La2CoPdGe4Si2 (P4mm), 1 + 1 superlattice by DFT (r2SCAN) -> density of states within about 0.4 eV of the Fermi level 0.329 states/eV per atom
Rh2AlIn (No. 225), 1 + 1 superlattice by hybrid DFT (HSE06) -> density of states within about 0.4 eV of the Fermi level 0.319 states/eV per atom
CaCoAuSiGe (No. 44), 3 + 3 superlattice by DFT (r2SCAN) -> density of states within about 0.4 eV of the Fermi level 0.413 states/eV per atom, spin polarisation near the Fermi level -10.15 %, largest spin moment on one atom 1.587 μB
TaPt3 (No. 187) by hybrid DFT (HSE06) -> density of states within about 0.4 eV of the Fermi level 0.429 states/eV per atom
LaRuGe (No. 129) by v2-sregTM -> density of states within about 0.4 eV of the Fermi level 0.707 states/eV per atom
marcasite-type osmium dinitride by DFT-PBEsol -> density of states within about 0.4 eV of the Fermi level 0.361 states/eV per atom, shear modulus (Hill average) 241.2 GPa, Young's modulus (Hill average) 601.4 GPa, Poisson's ratio (Hill average) 0.246, longitudinal speed of sound in a polycrystal 7.281 km/s, transverse speed of sound in a polycrystal 4.223 km/s
MnPtNi6 (No. 123), 1 + 1 superlattice by DFT-PBEsol -> density of states within about 0.4 eV of the Fermi level 1.462 states/eV per atom, spin polarisation near the Fermi level -19.53 %, largest spin moment on one atom 3.094 μB, magnetocrystalline anisotropy (positive for an easy axis) -0.355 meV/atom, magnetocrystalline anisotropy per volume (positive for an easy axis) -5.062 MJ/m³, orbital moment of the most magnetic element 0.006 μB
Ta2NiRh (No. 25), 1 + 1 superlattice by WC -> density of states within about 0.4 eV of the Fermi level 0.946 states/eV per atom
HfZrTi2Ge2 (No. 99), 1 + 1 superlattice by rSCAN -> density of states within about 0.4 eV of the Fermi level 0.756 states/eV per atom
Cu6InSn (P4/nmm), 2 + 2 superlattice by PBEsol+SOC -> density of states within about 0.4 eV of the Fermi level 0.261 states/eV per atom
MgHfZr (No. 11), 2 + 2 superlattice by HSE03 -> density of states within about 0.4 eV of the Fermi level 0.503 states/eV per atom
ErIrGe3 (No. 107) by DFT-PBEsol -> density of states within about 0.4 eV of the Fermi level 1.364 states/eV per atom, spin polarisation near the Fermi level -79.19 %, largest spin moment on one atom 2.418 μB